First-principles data

Within vdW-DF-cx, Mn4Fe2AlGa (space group Pmmm) (remark: doubtful: the average over energy may be far from the value at the Fermi level itself, and can even change the other way) is found to have a DOS within ~0.2 eV of E<sub>F</sub> of 0.801 states/eV per atom. Within optPBE-vdW, CoIrCaSi<sub>2</sub> (space group #5) (remark: doubtful: it includes the strain energy of another functional's geometry) is found to have a configurational energy (I-4m2 ordering taken as zero) of 1.621 meV/atom. Within GAM, B<sub>2</sub>Al<sub>2</sub>P<sub>3</sub>Sb (space group #8) is found to have a calculated smallest valence-to-conduction band gap at the same k-point of 0.912 eV. Within r²SCAN-L, Ni3GeS4 (space group Pc) is found to have a DOS within ~0.4 eV of E<sub>F</sub> of 0.657 states/eV per atom. C10H10O4Te2 (space group P-1) was studied in rVV10, where its calculated smallest valence-to-conduction band gap at the same k-point equals 2.436 eV. Within vdW-DF2, VSSe (space group #8) (no spin) (remark: doubtful: it includes the strain energy of another functional's geometry) is found to have an energy difference E − E<sub>FM</sub> (reference initialized as FM) of 158.6 meV per V atom. Within DFT (r2SCAN), SrZrTeO6 (space group P312) is found to have a θ<sub>D</sub> from elastic constants of 404.2 K. AlPt<sub>2</sub>Pd<sub>2</sub> (space group #139) was studied in MS-PBEl, where its DOS within ~0.2 eV of E<sub>F</sub> equals 0.968 states/eV per atom. TaTiO<sub>4</sub> (space group #119) (-0.8% biaxial strain in the (001) plane) was studied in DFT-PBEsol, where its average volume per atom equals 12 Å³ per atom. tetragonal tungsten bronze Nb<sub>5</sub>Li<sub>2</sub>K<sub>3</sub>O<sub>15</sub> (space group #127) (+1.5% biaxial strain in the (110) plane) was studied in DFT (r2SCAN), where its calculated smallest valence-to-conduction band gap at the same k-point equals 2.549 eV. As measured, unstrained Nb5Li2K3O15 (P4bm) has a band gap of 3.2 eV (298 K). Au2CuGa (space group Fm-3m) (on the lattice of Au2CuSn) was studied in PBEsol+D3, where its DOS within ~0.2 eV of E<sub>F</sub> equals 0.356 states/eV per atom and its Fermi velocity averaged over the Fermi surface equals 9.862 10⁵ m/s. AgLuSrSSe<sub>2</sub> (space group #63) (on the lattice of SrScAgSSe2) was studied in DFT-PBEsol, where its calculated energy gap equals 1.2 eV. Within DFT-PBEsol, C15 Rh<sub>2</sub>Pu (remark: without LO-TO splitting) is found to have a maximum zone-center phonon frequency (no LO-TO splitting) of 287 cm^-1. Al<sub>4</sub>CuCoTi<sub>2</sub> (space group #166) (-0.5% biaxial strain in the (11-20) plane) was studied in EAM (force field), where its average volume per atom equals 16 Å³ per atom. ScLaY<sub>2</sub>S<sub>6</sub> (space group #12) was studied in hybrid DFT (HSE06), where its calculated smallest valence-to-conduction band gap at the same k-point equals 2.043 eV. Within hybrid DFT (HSE06), CdHg3Zn4Se8 (space group P3m1) (-0.8% biaxial strain in the (10-10) plane) is found to have a calculated smallest valence-to-conduction band gap at the same k-point of 0.703 eV, a strain energy per atom of 0.943 meV/atom and an average in-plane normal stress (+ tensile, − compressive) of -0.719 GPa. Nb<sub>3</sub>Si<sub>5</sub>C<sub>8</sub> (space group #156) (at 2 GPa) was studied in DFT-PBEsol, where its DOS within ~0.4 eV of E<sub>F</sub> equals 0.350 states/eV per atom. Within rev-vdW-DF2, GaInCl<sub>6</sub> (space group #5) (on the lattice of InAlCl6) is found to have a Voigt–Reuss–Hill shear modulus of 10.44 GPa, a Young's modulus E in the Hill approximation of 26.81 GPa and a ν<sub>H</sub> of 0.284. Within SevenNet-0 (machine-learned potential), Ti<sub>5</sub>Co<sub>4</sub>Ta (space group #123) (remark: doubtful: it relaxed to a cell whose proportions differ from the given one's by over 8%) is found to have an average volume per atom of 14 Å³ per atom. Fe<sub>6</sub>PtCo (space group #187) was studied in rev-vdW-DF2 (remark: not the ground state), where its DOS within ~0.2 eV of E<sub>F</sub> equals 1.205 states/eV per atom, its spin polarization near E<sub>F</sub> equals -72.08 % and its highest spin magnetic moment among all atomic sites equals 2.647 μ_B. SrMoO3 (space group Imma) (+0.75% uniaxial strain along [001]) was studied in DFT-PBEsol, where its average volume per atom equals 12 Å³ per atom. Within optB88-vdW, Ir<sub>4</sub>ScMg (space group #216) is found to have an enthalpy of formation of -0.5 eV atom⁻¹. titanium orthosilicate (TiSiO<sub>4</sub>) (space group #47) was studied in mBJ, where its calculated smallest valence-to-conduction band gap at the same k-point equals 2.332 eV. Within DFT (LDA), Sn2As2Se5 (space group P-3m1) (P-3m1 order with 0% unlike pairs) is found to have a calculated energy gap of 0.0 eV. Within DFT-PBEsol, In2TeS (space group P4/mmm) is found to have a DOS within ~0.2 eV of E<sub>F</sub> of 0.368 states/eV per atom and a Fermi velocity averaged over the Fermi surface of 9.023 10⁵ m/s. Within MS1, MgSn3 (space group P4/mmm) is found to have an average volume per atom of 25 Å³ per atom. CH4N2O (space group P21212) (at 1 GPa) was studied in HSE06+D3(BJ), where its calculated smallest valence-to-conduction band gap at the same k-point equals 7.197 eV and its hole effective mass m<sub>h</sub>* harmonically averaged over directions equals 3.024 m₀. Within DFT-PBEsol, GaNiPtPd (space group #129) (remark: without LO-TO splitting) is found to have a maximum zone-center phonon frequency (no LO-TO splitting) of 231 cm^-1. Pd<sub>2</sub>Mn (space group #12) was studied in SevenNet-0 (machine-learned potential), where its lowest q = 0 optical phonon frequency ν<sub>opt</sub> (minus sign if imaginary) equals 66.25 cm^-1. In<sub>2</sub>TaZr<sub>3</sub>C<sub>2</sub> (space group #156) was studied in DFT (r2SCAN), where its average volume per atom equals 18 Å³ per atom. Within optPBE-vdW, Y<sub>3</sub>Mg<sub>2</sub> (space group #123) (at 1.5 GPa) (remark: doubtful) is found to have an index of refraction at 193 nm of 0.827. CdPt<sub>2</sub>Mn (space group #123) was studied in DFT (r2SCAN), where its theoretical density equals 14.54 g/cm³, its average nearest-neighbor distance equals 2.745 Å, its unit-cell parameter a equals 2.906 Å, its c lattice constant equals 7.542 Å and its average Mn-site bond length (12 nearest neighbors) equals 2.768 Å.